rhodium (Fm-3m), cleavage through a sheet of Se on Rh sites in the (111) plane, selenium sheet concentration 4.0/nm², equivalent to 1 in every 4 primitive planar cells, neutral supercell, split at an interlayer distance of 2.19 Å by RPBE on rescaled r²SCAN geometries (remark: not checked against measurements; may be of another magnetic state) => relaxed work of separation (both faces together) 2.49 J/m²
rutile GeO2 (P42/mnm), Ir on Ge's site, charge 0, spin 1/2, about D2h symmetry, nucleus: O with 2 Ge at 1.86 to 1.89 Å and 1 Ir at 1.97 Å, 1.97 Å from the atom with the most spin, mean of 4 alike by HSE06 hybrid DFT => isotropic ¹⁷O hyperfine coupling a -3.02 MHz, axial ¹⁷O hyperfine coupling b (A∥ = a + 2b) -5.99 MHz, quadrupole coupling eQVzz/h of ¹⁷O 8.28 MHz, field-gradient asymmetry η 0.14, net spin on the atom (in its Voronoi cell) 0.031 electrons, net p spin on the atom (in its PAW sphere) 0.023 electrons
wurtzite-structure ZnO containing 8.33 at.% lithium and 8.33 at.% scandium relative to total cations, stress-free, single Zn40Li4Sc4O48 special quasirandom structure, collective polarization reversal through the hexagonal-BN-like intermediate by r²SCAN+rVV10 (remark: this method missed its lab check; real films switch at far lower fields) => intrinsic coercive field from the path's steepest slope (forward) 9.2 MV/cm, intrinsic coercive field from the path's steepest slope (backward) 8.3 MV/cm
zinc telluride (F-43m), phosphorus substitutional on zinc (PZn), net charge +1 per defect, number density 1 x 10^20/cm^3, scattering by free charge carriers excluded by HSE06 (partly with r²SCAN force constants) + T-matrix and Boltzmann transport (remark: the same calculation in r2SCAN missed its lab check on dopants that give free carriers; the defect's scattering is probably a little low; from a small supercell, whose images affect the defect strongly) => reduction of the lattice thermal conductivity at 300 K 65 %, added thermal resistivity at 300 K 110 m K/kW
amorphous Ru24Ta36C40, melt-quenched, atoms at rest by PBEsol + Kubo-Greenwood (remark: the same calculation in r2SCAN missed its lab check on glasses; some light atoms bonded to each other; one sample is partly crystalline; a learned potential made the glass) => residual resistivity 202 μΩ cm
gaseous BCl3(thf), name: trichloro(tetrahydrofuran)boron by binary-encounter-Bethe (BEB) theory on G0W0 levels//ωB97X-D3(BJ) (remark: not checked against measurements) => electron-impact ionization rate coefficient (Maxwellian electrons, kT = 2 eV) 4.7e-16 m³/s, electron-impact ionization rate coefficient (Maxwellian electrons, kT = 3 eV) 4.3e-15 m³/s, electron-impact ionization rate coefficient (Maxwellian electrons, kT = 5 eV) 3.1e-14 m³/s, electron-impact ionization rate coefficient (Maxwellian electrons, kT = 10 eV) 1.7e-13 m³/s
α-cristobalite SiO2(101) with 4.9 single silanols per nm², gain peak (mostly the antisymmetric deformation of CH3 bonded to N) in the infrared difference spectrum (after less before, reacting groups only, field normal to the surface, 20 cm-1 line width) of the step La-O-H* + Hf(NMe2)4 → La-O-Hf(NMe2)3* + HNMe2 (earlier: LaCp3 binds at O-H and loses Cp as CpH, then H2O replaces the grafted group's Cp with OH, releasing CpH (twice)), 1.6 nm² cell by r²SCAN+rVV10 (remark: not checked against measurements; other bonds also changed, which the equation doesn't show; the product may have lower forms) => infrared intensity gained (per cell, as that of one line of the same height) 12 km/mol
a-In–Ga–Zn–O with cation ratio In:Ga:Zn = 1:3:2, O atom (bonded to 2 Ga and 1 Zn; 2.55 Å from the defect) (the lower in coupling of 2 such) at interstitial H (charge -1; as H on metal; nearest metals Ga at 1.8 Å, In at 2.1 Å, Ga at 2.5 Å, Zn at 2.6 Å and Ga at 2.6 Å) by HSE06 on r²SCAN geometries (remark: such values missed their lab check; a learned potential made the glass; usually not the lowest form at this charge) => quadrupole coupling C_Q of ¹⁷O 5.75 MHz
monoclinic hafnium oxide (P2_1/c), complex formed by a magnesium substitutional on hafnium and an interstitial copper atom (Mg(Hf)–Cu(i)), charge +1, atom: Mg with 7 O at 2.02 to 2.58 Å and 1 Cu at 2.51 Å, part of the defect by PBEsol ΔSCF on r²SCAN geometries (remark: such values missed their lab check, which had only other elements; the frozen core may make Mg's shifts 10 to 20% too large) => core-level Mg 2p binding-energy shift (relative to Mg on Hf's site at charge -2) 0.55 eV
one Au adatom on the Ti(0001) surface biaxially compressed by 3% by GGA-PBEsol (remark: the program warned about an electronic state; the clean slab's structure differs between functionals) => distance to the nearest Ti atom (at the easiest hop's saddle) 2.58 Å, height above the clean surface's outermost atom (at the easiest hop's saddle) 1.59 Å, magnitude of its Hirshfeld spin moment (at the easiest hop's saddle) 0.00 μB
entrance-channel complex of the gas-phase ZrHF3 + AlH3 → ZrH2F2 + AlH2F exchange reaction, multiplicity = 1 by ωB97X-D3(BJ) => H-Al Mayer bond order (additional bond between the two reactants) 0.65, total Hirshfeld charge on the first reactant's atoms -0.09 e
a-In–Ga–Zn–O with cation ratio In:Ga:Zn = 2:3:1, O atom (bonded to 2 In and 1 Ga at 1.84 to 2.18 Å), undefected host, quenched structure no. 8 by HSE06 on r²SCAN geometries (remark: such values missed their lab check; a learned potential made the glass) => quadrupole coupling C_Q of ¹⁷O 4.95 MHz
β-silicon nitride, complex formed by a carbon substitutional on silicon and a germanium substitutional on silicon (CSi–GeSi), net magnetization 1 μB (q = -1), 0 μB (q = -2) by HSE06 + one-dimensional multiphonon theory (remark: such values missed their lab check badly, and real capture can be far faster) => direct multiphonon capture cross-section at 300 K (electron capture at charge -1) 2.6e-16 cm², direct multiphonon capture cross-section at 150 K (electron capture at charge -1) 3.8e-17 cm², direct multiphonon capture cross-section at 450 K (electron capture at charge -1) 6.3e-16 cm², direct multiphonon capture coefficient at 300 K (electron capture at charge -1) 3.6e-09 cm³/s, activation energy of the capture cross-section near 300 K (electron capture at charge -1) 0.06 eV
a 4-atom Bi cluster on bare GaAs(110), unreacted with the surface by r²SCAN+rVV10 in VASP (remark: this method missed its lab check) => energy of the heaped or upright form less the flat-lying form 0.76 eV
Hf on Al's site in a stack of amorphous Al2O3 between Mo(110) electrodes with 6.2 more O per nm², interface 1, 2.3 Å from the electrode's outermost plane, site with 5 O neighbours, 8.9×10¹³ per cm² by HSE06 hybrid DFT (remark: one site in one model; only its sign was checked against measurements) => shift of the electron barrier (positive if the effective work function rises) -0.08 eV
interstitial C defect in the near-interface region of an Al2O3/4H-SiC(0001) stack, 3.1 Å inside the a-Al2O3 layer from interface 1, the (0001) Si face of 4H-SiC, (1 Al, 2 O) bonding in the +2 charge state, 4 Al in the -4 charge state by HSE06 hybrid DFT (remark: one site in one model; includes a wider rearrangement of the stack; its depth differs with its charge; this method missed its lab check) => effective correlation energy U (charge -1) 0.17 eV